At the TM level, monoclinic As2 O8 Sr1 Zr1 in C2/m shows a volume per atom of 14.7 Å^3/atom.